DFT results

[rev-vdW-DF2] CCH2CHCCCH2CHC on the (111) surface of iridium: shortest C-Ir distance (adsorbate C, surface Ir) = 1.94 angstrom, longest intra-adsorbate C-C bond length = 1.54 angstrom
[rev-vdW-DF2] CH2CHCH adsorbed on the Al/Ir-terminated IrAl(110) surface: shortest C-Ir distance (adsorbate C, surface Ir) = 2.08 angstrom, shortest C-Al distance (adsorbate C, surface Al) = 2.32 angstrom, maximum C-H bond length within the adsorbate = 1.11 angstrom, longest intra-adsorbate C-C bond length = 1.48 angstrom
[rev-vdW-DF2] CH2NCH adsorbed on Si-terminated IrSi(011) (axes b < a < c): shortest C-Ir distance (adsorbate C, surface Ir) = 2.09 angstrom, shortest C-Si distance (adsorbate C, surface Si) = 1.93 angstrom, intra-adsorbate C–H bond length = 1.10 angstrom, maximum C-N bond length within the adsorbate = 1.44 angstrom